DFT results

| Crystal | System | Functional | Remark | Bader charge on Si at the site of attack [e] | Bader charge of the leaving nitrogen [e] | AIM charge on the chlorine atom from the reactant molecule [e] | net atomic charge of the transferred H from Bader analysis [e] |
|---|---|---|---|---|---|---|---|
| amorphous Si₃₆N₂₂C₂₈H₅₄ (SiCN:H, [H] = 39 at.%) | reaction Si-N + HCl → Si-Cl + H-N of one molecule with one Si-N bond, at one 1.79 Å bond picked for a low product and as typical, with the attacked Si bonded to 4 N, and the leaving N to 3 Si at angles of 112° and 127° to the bond, with the molecule beside it, before it reacts | r²SCAN+rVV10 | the glass is a bond-switching model | 3.09 | -2.32 | -0.32 | 0.31 |